Simulation summary

Compound & Space group & System & Method & Computed band gap [eV] & expt. \\
\hline
Ag$_{2}$CaGa$_{4}$Y & Amm2, orthorhombic & - & LDA+SOC & 0.00 & - \\
LaLuO3 & P2/c & - & HSE06 & 5.32 & LaLuO3 (perovskite, Pnma): optical gap = 5.6 eV \\
RhCu4Al7 & Cmm2 & at 16 GPa & r2SCAN & 0.00 & - \\
MgPd3Cu2 & P-3m1 & +1.5% biaxial strain in the (10-10) plane & LDA & 0.00 & - \\
InMgO$_{6}$ScSi & R3, rhombohedral & cell parameters taken from MgAlInSiO$_{6}$ & BEEF-vdW & 3.58 & - \\
ordered Sn$_{1.5}$Si$_{1.5}$N$_{4}$ & C2, monoclinic & - & HSE06 & 2.78 & - \\
AuO$_{6}$ScSr$_{2}$ & Fm$\bar{3}$m, cubic & P = 9 GPa & HSE06 & 3.53 & - \\
Pb3SnSe2Te2 & P4/mmm & - & r2SCAN & 0.00 & - \\